{"formula": "Zn2SnSiN4", "sg": "Pmn2_1", "case": "(110) slab, film 8.4 angstroms in thickness", "xc": "TASK", "calculated smallest direct gap [eV]": 1.523}
{"formula": "HgGeSe", "sg": "Pmn2_1", "case": "(110) slab, film 9.9 angstroms in thickness", "xc": "HSE06", "calculated smallest direct gap [eV]": 1.167}
{"formula": "Ag3AsS4", "sg": "I-42m", "case": "(100) slab, film 5.6 angstroms in thickness", "xc": "HSE06", "calculated smallest direct gap [eV]": 2.819}
{"formula": "RbKBi2O4", "sg": "C2", "case": "(100) slab, film 16.3 angstroms in thickness", "xc": "HSE06", "calculated smallest direct gap [eV]": 3.020}
{"formula": "Rb5H3Cl2", "sg": "C2/m", "case": "(100) slab, film 6.2 angstroms in thickness", "xc": "HSE03", "calculated smallest direct gap [eV]": 3.201}
{"formula": "In2S3", "sg": "P2_1/m", "case": "(010) slab, film 13.6 angstroms in thickness", "xc": "HISS", "calculated smallest direct gap [eV]": 2.780, "experiment": "bulk In2S3 (β, tetragonal, spinel type, I41/amd): smallest direct gap = 2.03 eV"}
{"formula": "GaAl4N5", "sg": "I-4", "case": "(100) slab, film 3.5 angstroms in thickness", "xc": "PBEsol", "calculated smallest direct gap [eV]": 0.749}
{"formula": "Sr3Al2O6", "sg": "I4/mmm", "xc": "HSE06", "calculated smallest direct gap [eV]": 3.894, "experiment": "Sr3Al2O6 (Pa-3): band gap = 6.3 eV"}
{"formula": "Pb3Zn2S5", "sg": "C2/m", "xc": "r²SCAN+rVV10", "calculated smallest direct gap [eV]": 0.607}
{"formula": "FeP4", "sg": "C222_1", "case": "(010) slab, film 10.1 angstroms in thickness", "xc": "HSE06", "calculated smallest direct gap [eV]": 1.168, "experiment": "bulk FeP4 (monoclinic, P21/c): band gap = 0.32 eV (300 K, thermal gap, twice the resistivity activation energy, resistivity vs temperature)"}
{"formula": "CeO2", "case": "(111) surface slab, ca. 9 Å thick, outermost oxygen exchanged for sulfur", "xc": "MS0", "calculated smallest direct gap [eV]": 1.450}
{"formula": "KLiZnTe2", "sg": "C2/m", "case": "(100) slab, film 12.0 angstroms in thickness", "xc": "LDA", "calculated smallest direct gap [eV]": 1.555}
{"formula": "GaAlSe3", "sg": "Cmc21", "case": "sheet, 2 layers", "xc": "GW (G0W0@r²SCAN)", "calculated smallest direct gap [eV]": 3.377}
{"formula": "Sb6S3Se2Te4", "sg": "Cm", "case": "freestanding sheet, 2 layers thick", "xc": "HSE06+D3", "calculated smallest direct gap [eV]": 0.822}
{"formula": "AcLaS4", "case": "(010) surface slab, ≈8-Å-thick layer with the outermost Ac substituted by Lu, indices in the ordered crystal's lattice basis", "xc": "r2SCAN", "calculated smallest direct gap [eV]": 1.557}
{"formula": "PbCd2ZnSe4", "sg": "Cm", "case": "(010) slab, film 6.4 angstroms in thickness", "xc": "HSE06", "calculated smallest direct gap [eV]": 2.353}